Computed values

CdIn15P8As6Sb2 in P1 / r²SCAN+SOC / computed gap between filled and empty levels: 0.000 eV
orthorhombic In₄NP₂As in Amm2, neutral O in an interstitial position, 32-atom cell / hybrid DFT (HSE06) / computed gap between filled and empty levels: 0.182 eV
Ruddlesden-Popper Mn₂Sr₃O₇, neutral Mn vacancy, 48-atom cell / CAM-B3LYP (remark: not the ground state) / computed gap between filled and empty levels: 3.268 eV / net spin moment of the cell: 17 μB / largest spin moment on one atom: 2.805 μB
monoclinic V₃Ba₂O₉ in P2₁ / HISS / computed gap between filled and empty levels: 4.136 eV / largest spin moment on one atom: 0.801 μB
M'-TaGdO₄, Re at the Ta position, 1 in 4 / HISS / computed gap between filled and empty levels: 3.099 eV / net spin moment of the cell: 30 μB / largest spin moment on one atom: 6.947 μB
Al4P3As in P3m1, Si substituting for As, 1 in 4 / B3LYP / computed gap between filled and empty levels: 0.000 eV
chalcopyrite InCuTe₂, Ti at the Cu position, 1 in 8 / DFT (LDA) (remark: doubtful: the moment doesn't fit the electron count, so bands are partly filled on this k-mesh) / computed gap between filled and empty levels: 0.000 eV
rhombohedral Sn₂HfSe₆ in R3̄, P at the Se position, 1 in 24 / r²SCAN+D3(BJ) / computed gap between filled and empty levels: 0.000 eV